GW (G0W0 from PBEsol) predicts that Li4InVO6 (Cm) has a calculated electronic band gap of 5.1 eV.